Simulation summary

Formula & Symmetry & Case & Method & Remark & Result \\
\hline
monoclinic ZrO$_2$ & - & substitutional chlorine impurity at the oxygen site (Cl$_{O}$), O sublattice position coordinated by 3 Zr atoms, mean separation 2.09 Å, total spin magnetization 0 μB (charge state +3), 1 μB (charge state +2), metastable state of the +2 defect & DD-r²SCAN & it has rearranged away from the named sites; the same atoms are lower as another defect; one charge is never the lowest (negative U); one vibration describes it poorly; the host also self-traps holes; such barriers missed their lab check, and real ones can be far lower & height of the crossing point above the initial-state minimum in the configuration coordinate diagram, hole capture at q = +2 0.52 eV \\
wurtzite GaN & P63mc & Li on Ga's site next to Mg on Ga's site, net spin 1 μB at charge -2 and 0 μB at charge -3 & HISS & the pair isn't bound at some charges; such barriers missed their lab check, and real ones can be far lower & classical barrier for electron capture at charge state -2 (configuration-coordinate diagram) 0.15 eV; Marcus-theory energy barrier to electron capture, initial charge -2 0.17 eV; Marcus barrier for hole capture in charge state -3 0.74 eV \\
hexagonal BN & - & antisite boron on the nitrogen sublattice (B$_{N}$), N↑ − N↓ equivalent to 0 μB at q = 0 and 1 μB at q = -1 & r²SCAN & such barriers missed their lab check, and real ones can be far lower & classical barrier for electron capture at charge state 0 (configuration-coordinate diagram) 2.46 eV; Marcus-theory energy barrier to electron capture, initial charge 0 1.83 eV \\
indium gallium zinc oxide (InGaZnO$_4$) & P2/m & tungsten-oxygen pair (W$_{In}$–O$_{i}$), cation-ordered model, 6-fold O-coordinated In site, mean neighbour distance 2.19 Å, spin moment 0 μB at charge +3 and 1 μB at charge +2, higher-energy local minimum at charge +3 & HISS & a lower electronic state was found; one charge is never the lowest (negative U); the carrier changes its orbital on the way; such barriers missed their lab check, and real ones can be far lower & height of the crossing point above the initial-state minimum in the configuration coordinate diagram, hole capture at q = +2 0.22 eV \\
monoclinic Ga$_2$O$_3$ & - & sulfur-vacancy pair (S$_{O}$–V$_{Ga}$), with the Ga site 4-coordinated by O (⟨d⟩ = 1.84 Å) and the O site 3-coordinated by Ga (⟨d⟩ = 1.91 Å), net spin moment 1 μ_B at q = -2, 0 μ_B at q = -3 & HISS & one charge is never the lowest (negative U); such barriers missed their lab check, and real ones can be far lower & classical barrier for electron capture at charge state -2 (configuration-coordinate diagram) 0.12 eV; Marcus-theory energy barrier to electron capture, initial charge -2 0.12 eV \\
m-HfO$_2$ & - & calcium-vacancy pair (Ca$_{Hf}$–V$_{O}$), O sublattice position coordinated by 3 Hf atoms, mean separation 2.08 Å, total spin magnetization 0 μB (charge state +2), 1 μB (charge state +1), metastable state of the +1 defect & DD-r²SCAN & one charge is never the lowest (negative U); the host also self-traps holes; such barriers missed their lab check, and real ones can be far lower & height of the crossing point above the initial-state minimum in the configuration coordinate diagram, hole capture at q = +1 2.17 eV; Marcus barrier for hole capture in charge state +1 1.98 eV \\
wurtzite BeO & P63mc & B on Be's site, net spin 0 μB at charge -3 and 1 μB at charge -4, in a metastable form at charge -4 & r²SCAN & the same atoms are lower as another defect; an unsure charge correction; one vibration describes it poorly; such barriers missed their lab check, and real ones can be far lower & classical barrier for electron capture at charge state -3 (configuration-coordinate diagram) 0.54 eV; Marcus-theory energy barrier to electron capture, initial charge -3 0.43 eV \\
diamond cubic Si & Fd-3m & B on Si's site next to Pt on Si's site, net spin 1 μB at charge 0 and 0 μB at charge -1 & HSE06 & from an extrapolated curve; such barriers missed their lab check, and real ones can be far lower & classical barrier for electron capture at charge state 0 (configuration-coordinate diagram) 0.28 eV; height of the crossing point above the initial-state minimum in the configuration coordinate diagram, hole capture at q = -1 1.82 eV \\
periclase (MgO) & - & substitutional rhenium impurity at the magnesium site (Re$_{Mg}$), N↑ − N↓ equivalent to 3 μB at q = +2 and 2 μB at q = +1 & HISS & the carrier changes its orbital on the way; from an extrapolated curve; such barriers missed their lab check, and real ones can be far lower & classical barrier for electron capture at charge state +2 (configuration-coordinate diagram) 1.08 eV \\
anatase (TiO$_2$) & - & substitutional nitrogen impurity at the oxygen site (N$_{O}$), N↑ − N↓ equivalent to 2 μB at q = +3 and 1 μB at q = +2, higher-lying local minimum at q = +3 & HISS & one charge is never the lowest (negative U); a lower electronic state was found; one vibration describes it poorly; such barriers missed their lab check, and real ones can be far lower & classical barrier for electron capture at charge state +3 (configuration-coordinate diagram) 0.22 eV; Marcus-theory energy barrier to electron capture, initial charge +3 0.08 eV \\
hafnium zirconium oxide (HfZrO$_4$) & Pc & substitutional antimony impurity at the hafnium site (Sb$_{Hf}$), N↑ − N↓ equivalent to 1 μB at q = 0 and 0 μB at q = -1 & HISS & one charge is never the lowest (negative U); such barriers missed their lab check, and real ones can be far lower & classical barrier for electron capture at charge state 0 (configuration-coordinate diagram) 0.57 eV; Marcus-theory energy barrier to electron capture, initial charge 0 0.53 eV \\
4H-SiC & - & chlorine-fluorine pair (Cl$_{C}$–F$_{i}$), C_k site, net magnetic moment 0 μB when the charge is +2 and 1 μB when it is +1 & HSE06 & such barriers missed their lab check, and real ones can be far lower & height of the crossing point above the initial-state minimum in the configuration coordinate diagram, hole capture at q = +1 1.35 eV; Marcus barrier for hole capture in charge state +1 1.62 eV \\
zinc-blende ZnS & F-43m & interstitial H, net spin 1 μB at charge 0 and 0 μB at charge -1 & DD-r²SCAN & one charge is never the lowest (negative U); from an extrapolated curve; such barriers missed their lab check, and real ones can be far lower & height of the crossing point above the initial-state minimum in the configuration coordinate diagram, hole capture at q = -1 0.77 eV \\
antiferrodistortive SrTiO$_3$ & - & substitutional technetium impurity at the titanium site (Tc$_{Ti}$), N↑ − N↓ equivalent to 2 μB at q = +1 and 3 μB at q = 0 & DD-r²SCAN & the carrier changes its orbital on the way; depends on the cell's size; may include a distortion of the host itself; from an extrapolated curve; such barriers missed their lab check, and real ones can be far lower & height of the crossing point above the initial-state minimum in the configuration coordinate diagram, hole capture at q = 0 0.16 eV \\
3C-GaP & - & substitutional manganese impurity at the gallium site (Mn$_{Ga}$), N↑ − N↓ equivalent to 4 μB at q = 0 and 5 μB at q = -1 & HISS & from an extrapolated curve; such barriers missed their lab check, and real ones can be far lower & height of the crossing point above the initial-state minimum in the configuration coordinate diagram, hole capture at q = -1 0.08 eV; Marcus barrier for hole capture in charge state -1 0.06 eV \\
α-Al2O3 & R-3c & Cu on Al's site, net spin 1 μB at charge -1 and 0 μB at charge -2 & HISS & such barriers missed their lab check, and real ones can be far lower & classical barrier for electron capture at charge state -1 (configuration-coordinate diagram) 1.14 eV; Marcus-theory energy barrier to electron capture, initial charge -1 0.70 eV; Marcus barrier for hole capture in charge state -2 2.46 eV \\
hafnon (HfSiO$_4$) & - & substitutional nitrogen impurity at the oxygen site (N$_{O}$), N↑ − N↓ equivalent to 2 μB at q = +3 and 1 μB at q = +2, higher-lying local minimum at q = +2 & r²SCAN & one charge is never the lowest (negative U); the same atoms are lower as another defect; the spin is unsure; such barriers missed their lab check, and real ones can be far lower & height of the crossing point above the initial-state minimum in the configuration coordinate diagram, hole capture at q = +2 0.10 eV \\
β-Si3N4 & P63/m & Al on Si's site next to O on N's site, on the N site with 3 Si neighbours at a mean 1.73 Å, net spin 0 μB at charge 0 and 1 μB at charge -1 & HSE06 & one charge is never the lowest (negative U); one vibration describes it poorly; such barriers missed their lab check, and real ones can be far lower & height of the crossing point above the initial-state minimum in the configuration coordinate diagram, hole capture at q = -1 1.27 eV \\
sinoite (Si$_2$N$_2$O) & - & substitutional antimony impurity at the silicon site (Sb$_{Si}$), N↑ − N↓ equivalent to 1 μB at q = 0 and 0 μB at q = -1 & HISS & such barriers missed their lab check, and real ones can be far lower & classical barrier for electron capture at charge state 0 (configuration-coordinate diagram) 0.87 eV; Marcus-theory energy barrier to electron capture, initial charge 0 0.82 eV; height of the crossing point above the initial-state minimum in the configuration coordinate diagram, hole capture at q = -1 1.75 eV; Marcus barrier for hole capture in charge state -1 1.06 eV \\
wurtzite AlN & P6$_3$mc & zinc-hydrogen pair (Zn$_{Al}$–H$_{i}$), N↑ − N↓ equivalent to 1 μB at q = -1 and 0 μB at q = -2 & HISS & one charge is never the lowest (negative U); the pair isn't bound at some charges; from an extrapolated curve; such barriers missed their lab check, and real ones can be far lower & height of the crossing point above the initial-state minimum in the configuration coordinate diagram, hole capture at q = -2 1.11 eV \\
bixbyite In2O3 & Ia-3 & Mg on In's site next to a vacancy of O, on the In site with 6 O neighbours at a mean 2.19 Å, net spin 1 μB at charge +2 and 0 μB at charge +1, in a metastable form at charge +1 & r²SCAN & one charge would lose its carrier to a band; depends on the cell's size; the host also self-traps holes; such barriers missed their lab check, and real ones can be far lower & height of the crossing point above the initial-state minimum in the configuration coordinate diagram, hole capture at q = +1 0.29 eV \\
ZrSiO$_4$ & I4$_1$/amd & vacancy on the zirconium sublattice (V$_{Zr}$), N↑ − N↓ equivalent to 1 μB at q = +1 and 0 μB at q = 0 & HISS & from an extrapolated curve; such barriers missed their lab check, and real ones can be far lower & height of the crossing point above the initial-state minimum in the configuration coordinate diagram, hole capture at q = 0 0.00 eV \\
α-quartz SiO2 & P3221 & Ge on Si's site next to a vacancy of O, net spin 0 μB at charge 0 and 1 μB at charge -1 & HISS & the same atoms are lower as another defect; such barriers missed their lab check, and real ones can be far lower & classical barrier for electron capture at charge state 0 (configuration-coordinate diagram) 0.15 eV \\
C & Fd$\bar{3}$m & platinum at a substitutional site (Pt$_{C}$), N↑ − N↓ equivalent to 3 μB at q = -1 and 2 μB at q = -2 & HISS & from an extrapolated curve; such barriers missed their lab check, and real ones can be far lower & classical barrier for electron capture at charge state -1 (configuration-coordinate diagram) 0.00 eV \\
bixbyite Sc$_2$O$_3$ & - & vacancy on the oxygen sublattice (V$_{O}$), N↑ − N↓ equivalent to 1 μB at q = +1 and 0 μB at q = 0 & r²SCAN & such barriers missed their lab check, and real ones can be far lower & classical barrier for electron capture at charge state +1 (configuration-coordinate diagram) 0.02 eV; Marcus-theory energy barrier to electron capture, initial charge +1 0.01 eV; height of the crossing point above the initial-state minimum in the configuration coordinate diagram, hole capture at q = 0 2.19 eV; Marcus barrier for hole capture in charge state 0 2.36 eV \\